Computed values

rhombohedral AuGaS₂ [R3m, rhombohedral], 2D sheet, 4-layer slab | PBE+D3(BJ) (remark: doubtful) | E_vac − EF 4.26 eV
ordered Mg₀.₇₅Cd₀.₂₅, (111) surface slab, film thickness ~8 Å | PBE+D3 | E_vac − EF 3.88 eV